a-Al2O3 (7.2 OH/nm²), reaction O-H* + MoCl5 → O-MoCl4* + HCl at a full inhibitor layer of phenol (bound by phenol + OH* → C6H5O* + H2O; 3.6 per nm²), less one molecule per cell,, 1.11 nm² cell
functional: r2SCAN+rVV10
remark: one patch of a glass that a learned potential made; the slab has a lower form
net Bader charge of the reacting O atom at the TS: -1.16 e
net Bader charge of the reacting H atom at the TS: 0.50 e
net Bader charge of the reacting Mo atom at the TS: 2.20 e
net Bader charge of the reacting Cl atom at the TS: -0.53 e

W(110) (bare) versus the hydroxylated monoclinic ZrO2(-111) surface (4.5 bridging OH groups per nm²), initial uptake of tetrakis(dimethylamido)hafnium after the inhibitor aniline (100 Pa; a full layer wherever it stays), precursor at 10 Pa
functional: transition-state theory on optB88-vdW//r2SCAN+rVV10 (no better than guessing on published processes)
remark: r2SCAN+rVV10 missed its lab check on sticking probabilities; first steps on ideal surfaces, not a film's selectivity; this approach missed its lab check on selectivity; uptake on W(110) is rough
log10(R_W(110)/R_ZrO2) for uptake at 150 °C: -4.1

PhEt adsorbed on Mo(111), PhEt: ethylbenzene
functional: optB88-vdW//rev-vdW-DF2
remark: the same calculation in rev-vdW-DF2 missed its lab check on binding energies
harmonic Gibbs free energy of adsorption at 10 Pa and 200 °C: -0.58 eV
harmonic Gibbs free energy of adsorption at 10 Pa and 300 °C: -0.29 eV
harmonic Gibbs free energy of adsorption at 10 Pa and 400 °C: 0.00 eV

S-doped Σ7 (21-30)[0001] symmetric tilt grain boundary of hcp Ru, one solute atom per 0.61 nm²
functional: r²SCAN
remark: not checked against measurements; the host has moments that may be an artifact
E_seg^FS (substitutional site in bulk Ru → most stable site on either fracture surface, negative = bound): -5.12 eV

C6H6/Rh(111) adsorption system
functional: rev-vdW-DF2
remark: this method missed its lab check; some starts fell apart, so it may be short-lived
energy of adsorption (negative = exothermic): -2.39 eV
reaction energy of formation from gaseous CH4 and gaseous H2: 3.97 eV

bare W(110), reaction Ru(tmm)(CO)3 → C7H5O3Ru* + H* (by C-H scission; Ru(tmm)(CO)3 = tricarbonyl(trimethylenemethane)ruthenium) at a full inhibitor layer of butanal (bound by butanal → C4H7O* + ½ H2; 4.0 per nm²), less one molecule per cell,, 1.48 nm² cell
functional: optB88-vdW//r2SCAN+rVV10
remark: not checked against measurements; no path to this product was searched; the inhibitors move aside, over an unknown barrier
ΔE_rxn (separated reactants → adsorbed products): -2.12 eV

an adatom of Se on free-standing monolayer GaSe
functional: r2SCAN+rVV10
remark: the same atoms are lower as another defect; such values missed their lab check
ε(+/0) − Ev: -0.02 eV
Ec − ε(+/0): 2.61 eV
vacuum-aligned ε(+1/0): -6.10 eV
ε(0/-) − Ev: 2.60 eV
Ec − ε(0/-): -0.01 eV
vacuum-aligned ε(0/-1): -3.48 eV

gaseous Si(allyl)F2, name: (allyl)difluorosilicon
functional: ωB97M-V//ωB97X-D3(BJ)
remark: not checked against measurements
adiabatic ionisation energy: 7.36 eV

reaction cyclo[CH(SiI3)CHCHCHCH]* → cyclo[CH(SiI2)CHCHCHCH]* + I* on Si-terminated hexagonal MoSi2(10-11)
functional: RPBE//rev-vdW-DF2
ETS − EIS, with the adsorbed reactant as initial state: 0.66 eV
apparent activation energy relative to the gas-phase reactant: 0.57 eV

LaPtGe (I41md), r2SCAN structure
functional: LAK + Boltzmann transport with a constant mean free path
remark: not checked against measurements
transverse orbital magnetoresistance ratio averaged over three axes for field times mean free path of 100 T nm: 1.4 %
transverse orbital magnetoresistance ratio averaged over three axes for field times mean free path of 1000 T nm: 41 %
longitudinal orbital magnetoresistance Δρ/ρ at Bℓ = 100 T nm, averaged over three axes: 0.35 %
longitudinal orbital magnetoresistance Δρ/ρ at Bℓ = 1000 T nm, averaged over three axes: 9.4 %

β-gallium oxide (C2/m), interstitial N (N(i)), charge +2, spin 1/2, about C1 symmetry, nucleus: Ga with 3 O at 1.79 to 1.82 Å and 1 N at 1.98 Å, 1.98 Å from the atom with the most spin
functional: HSE
remark: the isotropic part lacks core polarization
Fermi contact term for ⁶⁹Ga: -40.6 MHz
⁶⁹Ga anisotropic hyperfine parameter b (A∥ = a + 2b): -2.64 MHz

the gas-phase reaction Hf(OiPr)4 → Hf(OiPr)3 + OiPr
functional: ωB97M-V//PBE0-D3(BJ)
remark: not checked against measurements
bond dissociation enthalpy at 298 K: 497.6 kJ/mol
Gibbs free energy change of the reaction at 298 K and 1 bar: 438 kJ/mol
Gibbs free energy change of the reaction at 500 K and 1 bar: 394 kJ/mol
Gibbs free energy change of the reaction at 700 K and 1 bar: 350 kJ/mol

splitting of Ta(CH3)3* into Ta(CH3)2* and CH3* on the Al3Ta(110) surface with aluminum as the outermost layer
functional: optB88-vdW//rev-vdW-DF2
remark: this method puts whole depositions too far uphill
ΔE_rxn (species adsorbed separately): 0.04 eV

antipolar orthorhombic (Pbca) ZrO2 with Ga on 3.12% of the cation sites and F on 1.56% of the anion sites, stress-free, one quasi-random Zr31GaO63F cell
functional: GGA-PBEsol
remark: not checked against measurements
energy referenced to the polar Pca21 structure: -6.0 meV per formula unit

wurtzite Al0.75Sc0.25N with Mg on 4.17% of the cation sites and O on 4.17% of the anion sites, stress-free, one quasi-random Al34Sc12Mg2N46O2 cell, single domain
functional: GGA-PBEsol
remark: not checked against measurements
elastic stiffness constant C11: 301 GPa
elastic stiffness constant C12: 143 GPa
elastic stiffness constant C13: 127 GPa
elastic stiffness constant C33: 212 GPa
elastic stiffness constant C44: 96 GPa

gaseous IrOF, name: fluorooxoiridium
functional: B2GP-PLYP-D3(BJ)//ωB97X-D3(BJ)
remark: not checked against measurements
vertical ionization potential: 10.62 eV
VEA: 1.95 eV
electron affinity E(optimized neutral) − E(optimized anion): 2.32 eV
vertical detachment energy of the anion: 2.58 eV